Computed values

BaCuSb (No. 194), hole carriers
functional: HSE06 with spin–orbit coupling
peak thermoelectric power factor per relaxation time at 300 K: 1.8 ×10¹⁰ W/(m K² s)
peak thermoelectric power factor per relaxation time at 600 K: 6.7 ×10¹⁰ W/(m K² s)
peak thermoelectric power factor per relaxation time at 900 K: 13 ×10¹⁰ W/(m K² s)

CaTe3O8 (C2/c), electrons
functional: HSE06 with spin–orbit coupling
peak thermoelectric power factor per relaxation time at 300 K: 14 ×10¹⁰ W/(m K² s)
peak thermoelectric power factor per relaxation time at 600 K: 33 ×10¹⁰ W/(m K² s)
peak thermoelectric power factor per relaxation time at 900 K: 47 ×10¹⁰ W/(m K² s)

Ba4Bi3SbO12 (C2/m), electrons
functional: r2SCAN with spin–orbit coupling
remark: The undoped crystal's own electrons and holes change the coefficient by 10 μV/K or more up to 10¹⁸ per cm³ at 900 K, and the second set's often at heavier doping and lower temperature too. Those values hang on the gap, and on giving electrons and holes the same relaxation time. r2SCAN usually makes a gap too narrow. HSE06 gives these bands a gap of 1.33 eV
peak thermoelectric power factor per relaxation time at 300 K: 8.6 ×10¹⁰ W/(m K² s)
peak thermoelectric power factor per relaxation time at 600 K: 22 ×10¹⁰ W/(m K² s)
peak thermoelectric power factor per relaxation time at 900 K: 29 ×10¹⁰ W/(m K² s)

AlO4Sb (No. 65), n-type carriers
functional: r2SCAN with spin–orbit coupling
peak thermoelectric power factor per relaxation time at 300 K: 2.4 ×10¹⁰ W/(m K² s)
peak thermoelectric power factor per relaxation time at 600 K: 6.5 ×10¹⁰ W/(m K² s)
peak thermoelectric power factor per relaxation time at 900 K: 12 ×10¹⁰ W/(m K² s)

ClNa3O (No. 221), hole carriers
functional: r2SCAN with spin–orbit coupling
remark: The holes are so heavy that they may hop rather than move in bands, which the calculation assumes
peak thermoelectric power factor per relaxation time at 300 K: 24 ×10¹⁰ W/(m K² s)
peak thermoelectric power factor per relaxation time at 600 K: 34 ×10¹⁰ W/(m K² s)
peak thermoelectric power factor per relaxation time at 900 K: 34 ×10¹⁰ W/(m K² s)

MgMo3S4 (No. 2), n-type carriers
functional: r2SCAN with spin–orbit coupling
remark: The undoped crystal's own electrons and holes change the coefficient by 10 μV/K or more up to 10¹⁸ per cm³ at 900 K, and the second set's often at heavier doping and lower temperature too. Those values hang on the gap, and on giving electrons and holes the same relaxation time. r2SCAN usually makes a gap too narrow. HSE06 gives these bands a gap of 1.89 eV
peak thermoelectric power factor per relaxation time at 300 K: 19 ×10¹⁰ W/(m K² s)
peak thermoelectric power factor per relaxation time at 600 K: 28 ×10¹⁰ W/(m K² s)
peak thermoelectric power factor per relaxation time at 900 K: 31 ×10¹⁰ W/(m K² s)

Al4As4CdS (No. 160), n-type carriers
functional: HSE06 with spin–orbit coupling
peak thermoelectric power factor per relaxation time at 300 K: 9.2 ×10¹⁰ W/(m K² s)
peak thermoelectric power factor per relaxation time at 600 K: 25 ×10¹⁰ W/(m K² s)
peak thermoelectric power factor per relaxation time at 900 K: 41 ×10¹⁰ W/(m K² s)

Ba2BiSbO6 (C2/m), holes
functional: HSE06 with spin–orbit coupling
peak thermoelectric power factor per relaxation time at 300 K: 21 ×10¹⁰ W/(m K² s)
peak thermoelectric power factor per relaxation time at 600 K: 48 ×10¹⁰ W/(m K² s)
peak thermoelectric power factor per relaxation time at 900 K: 67 ×10¹⁰ W/(m K² s)

Ba2MgSbAs (Cmc21), electrons
functional: r2SCAN with spin–orbit coupling
maximum S²σ/τ at 300 K for abs(S) ≥ 100 μV/K: 3.4 ×10¹⁰ W/(m K² s)
maximum S²σ/τ at 600 K for abs(S) ≥ 100 μV/K: 11 ×10¹⁰ W/(m K² s)

ordered Ga0.5Al0.5N (No. 156), n-type carriers
functional: r2SCAN with spin–orbit coupling
peak thermoelectric power factor per relaxation time at 300 K: 2.0 ×10¹⁰ W/(m K² s)
peak thermoelectric power factor per relaxation time at 600 K: 5.6 ×10¹⁰ W/(m K² s)
peak thermoelectric power factor per relaxation time at 900 K: 10 ×10¹⁰ W/(m K² s)

Ag2Ba3S4 (No. 12), hole carriers
functional: HSE06 with spin–orbit coupling
peak thermoelectric power factor per relaxation time at 300 K: 9.1 ×10¹⁰ W/(m K² s)
peak thermoelectric power factor per relaxation time at 600 K: 23 ×10¹⁰ W/(m K² s)
peak thermoelectric power factor per relaxation time at 900 K: 35 ×10¹⁰ W/(m K² s)

I2MgO6 (No. 4), hole carriers
functional: r2SCAN with spin–orbit coupling
remark: The holes are so heavy that they may hop rather than move in bands, which the calculation assumes
peak thermoelectric power factor per relaxation time at 300 K: 9.2 ×10¹⁰ W/(m K² s)
peak thermoelectric power factor per relaxation time at 600 K: 14 ×10¹⁰ W/(m K² s)
peak thermoelectric power factor per relaxation time at 900 K: 15 ×10¹⁰ W/(m K² s)

GeOSr3 (No. 74), n-type carriers
functional: r2SCAN with spin–orbit coupling
remark: The undoped crystal's own electrons and holes change the coefficient by 10 μV/K or more up to 10¹⁸ per cm³ at 600 K and up to 10¹⁹ at 900 K, and the second set's often at heavier doping and lower temperature too. Those values hang on the gap, and on giving electrons and holes the same relaxation time. r2SCAN usually makes a gap too narrow. HSE06 gives these bands a gap of 0.56 eV
peak thermoelectric power factor per relaxation time at 300 K: 4.5 ×10¹⁰ W/(m K² s)
peak thermoelectric power factor per relaxation time at 600 K: 12 ×10¹⁰ W/(m K² s)
peak thermoelectric power factor per relaxation time at 900 K: 20 ×10¹⁰ W/(m K² s)

Sr3SnSe4 (Pmm2), holes
functional: r2SCAN with spin–orbit coupling
remark: The undoped crystal's own electrons and holes change the coefficient by 10 μV/K or more up to 10¹⁸ per cm³ at 900 K, and the second set's often at heavier doping and lower temperature too. Those values hang on the gap, and on giving electrons and holes the same relaxation time. r2SCAN usually makes a gap too narrow. HSE06 gives these bands a gap of 0.98 eV
peak thermoelectric power factor per relaxation time at 300 K: 4.6 ×10¹⁰ W/(m K² s)
peak thermoelectric power factor per relaxation time at 600 K: 12 ×10¹⁰ W/(m K² s)
peak thermoelectric power factor per relaxation time at 900 K: 21 ×10¹⁰ W/(m K² s)

CFKO3Sr (No. 187), hole carriers
functional: HSE06 with spin–orbit coupling
peak thermoelectric power factor per relaxation time at 300 K: 12 ×10¹⁰ W/(m K² s)
peak thermoelectric power factor per relaxation time at 600 K: 21 ×10¹⁰ W/(m K² s)
peak thermoelectric power factor per relaxation time at 900 K: 26 ×10¹⁰ W/(m K² s)

Ag2HgSe4Si (No. 121), hole carriers
functional: HSE06 with spin–orbit coupling
peak thermoelectric power factor per relaxation time at 300 K: 14 ×10¹⁰ W/(m K² s)
peak thermoelectric power factor per relaxation time at 600 K: 39 ×10¹⁰ W/(m K² s)
peak thermoelectric power factor per relaxation time at 900 K: 59 ×10¹⁰ W/(m K² s)